Within r2SCAN, W at the Σ13 (31-40)[0001] symmetric tilt grain boundary in hcp Ru (substituting for Ru 3.6 Å from the boundary plane, one solute atom per 0.83 nm²) (remark: this method missed its lab check) is found to have a segregation energy relative to a substitutional site in bulk Ru (negative = favorable segregation) of -0.11 eV.